{"formula": "clean Co(0001) vs. amorphous SiO2 with 4.1 OH/nm²", "case": "initial uptake of tricarbonyl(trimethylenemethane)ruthenium after the inhibitor acetylacetone (enol) (100 Pa; a layer with a one-molecule gap in each cell wherever it stays), p_precursor = 10 Pa", "xc": "transition-state theory on optB88-vdW//r2SCAN+rVV10 (no better than guessing on published processes)", "remark": "r2SCAN+rVV10 missed its lab check on sticking probabilities; first steps on ideal surfaces, not a film's selectivity; one patch of a glass that a learned potential made; the reference surface relaxed to a lower form; the slab has a lower form; this approach missed its lab check on selectivity; uptake on Co(0001) may be too high", "orders of magnitude by which uptake on Co(0001) is faster than on SiO2 at 150 °C": 4.6}